First-principles data

According to HSE, the vacancy-tungsten pair (V_{Zn}–W_{In}) in IGZO (InGaZnO4) (P2/m, No. 10) (Ga and Zn ordered in rows, charge 0, spin 1/2, on the In site with 6 O at a mean 2.19 Å, about C1 symmetry, nucleus: Zn with 5 O at 1.96 to 2.18 Å, 3.19 Å from the atom with the most spin) (remark: sensitive to the k-mesh; rough, as it's sensitive to the k-mesh; the isotropic part lacks core polarization) has a smallest-magnitude principal value of the ⁶⁷Zn hyperfine tensor of 22.4 MHz, a ⁶⁷Zn principal hyperfine coupling constant (intermediate in magnitude) of 22.5 MHz and a largest-magnitude principal value of the ⁶⁷Zn hyperfine tensor of 23.4 MHz.
According to HSE, the zinc-antimony pair (Zn_{Sn}–Sb_{Sn}) in rutile stannic oxide (P4_2/mnm, No. 136) (charge 0, spin 1/2, about Cs symmetry, nucleus: Zn with 6 O at 2.05 to 2.27 Å, part of the defect, 2.27 Å from the atom with the most spin) (remark: the isotropic part lacks core polarization) has a smallest-magnitude principal value of the ⁶⁷Zn hyperfine tensor of -4.49 MHz, a ⁶⁷Zn principal hyperfine coupling constant (intermediate in magnitude) of -4.79 MHz and a largest-magnitude principal value of the ⁶⁷Zn hyperfine tensor of -5.20 MHz.
According to HSE, Rh on Zn's site in wurtzite ZnO (P63mc) (charge +2, spin 1/2, about Cs symmetry, nucleus: Zn with 4 O at 1.92 to 2.09 Å, 3.0 Å from the atom with the most spin, mean of 2 alike) (remark: the isotropic part lacks core polarization) has a smallest-magnitude principal value of the ⁶⁷Zn hyperfine tensor of -1.77 MHz, a ⁶⁷Zn principal hyperfine coupling constant (intermediate in magnitude) of -2.17 MHz and a largest-magnitude principal value of the ⁶⁷Zn hyperfine tensor of -2.20 MHz.
According to HSE, the zinc-sulfur pair (Zn_{Ga}–S_{O}) in beta-gallium(III) oxide (charge 0, spin 1/2, on the Ga site with 4 O at a mean 1.84 Å and the O site with 3 Ga at a mean 1.91 Å, about Cs symmetry, nucleus: Zn with 3 O at 1.87 to 1.89 Å and 1 S at 2.31 Å, part of the defect, 2.31 Å from the atom with the most spin) (remark: this charge is never the stable one; the isotropic part lacks core polarization) has a smallest-magnitude principal value of the ⁶⁷Zn hyperfine tensor of -10.3 MHz, a ⁶⁷Zn principal hyperfine coupling constant (intermediate in magnitude) of -17.9 MHz and a largest-magnitude principal value of the ⁶⁷Zn hyperfine tensor of -20.0 MHz.